Computed values

Within PBEsol, a substitutional gallium impurity at the cobalt site (site 1 of 2) in Co₄PtNi₁₅ in P4/mmm (doped with 25% gallium) is found to have a density of states within about 0.4 eV of the Fermi energy of 1.325 states/eV per atom, a DOS spin polarization near EF of -58.73 %, a M_tot per cell of 13.7 Bohr magnetons and a highest spin magnetic moment among all atomic sites of 1.776 Bohr magnetons.
PbSnRu₂O₆ in R3 was studied in r²SCAN+rVV10, where its density of states within about 0.4 eV of the Fermi energy equals 0.427 states/eV per atom, its DOS spin polarization near EF equals -71.69 % and its highest spin magnetic moment among all atomic sites equals 0.693 Bohr magnetons.
Within r2SCAN, a substitutional tin impurity at the aluminum site (next to 6 Al, 3 Mo and 3 Nb) in NbMo₃Al₂C₂ in P3m1 (on 1 of 8 sublattice sites) is found to have a density of states within about 0.4 eV of the Fermi energy of 0.536 states/eV per atom.
Within r2SCAN, a substitutional oxygen impurity at the sulfur site in titanium(II) sulfide in P6̄m2 (on 1 of 18 sublattice sites) is found to have a density of states within about 0.4 eV of the Fermi energy of 0.266 states/eV per atom.
Hf₆O in P3̄1m was studied in PBEsol, where its density of states within about 0.4 eV of the Fermi energy equals 0.651 states/eV per atom.
Within SOGGA, the neutral gallium vacancy (8-fold site) in Sc₅PdGa₄ in P4/mmm (supercell size: 40 atoms) is found to have a density of states within about 0.4 eV of the Fermi energy of 0.603 states/eV per atom.
Within r²SCAN+SOC, the neutral palladium vacancy (site 3 of 5) in HfPd₁₄Ag in P4/mmm (supercell size: 32 atoms) is found to have a density of states within about 0.4 eV of the Fermi energy of 1.065 states/eV per atom.
TiCoP in Pnma was studied in PBEsol, where its density of states within about 0.4 eV of the Fermi energy equals 0.470 states/eV per atom.